| Formula | Symmetry | Functional | Result |
|---|---|---|---|
| ordered Y2Mg0.5Zn0.5 | P4/mmm | DFT-HSE06 | mean density of states in a window of roughly ±0.2 eV centred on E_F 0.688 states/eV per atom; polycrystalline shear modulus in the Voigt-Reuss-Hill approximation 36.15 GPa; VRH Young's modulus 86.25 GPa; elastic stiffness c11 87.88 GPa; elastic stiffness c12 28.21 GPa; elastic stiffness c13 30.53 GPa |
| hexagonal NbB2 | - | PET-MAD-S 1.6 (machine-learned potential) | volume 9 Å^3/atom |